{"formula": "YLiRb2Br6 elpasolite", "sg": "Fm-3m", "xc": "DFT-r2SCAN", "cell volume per atom [Å³ per atom]": 33.0}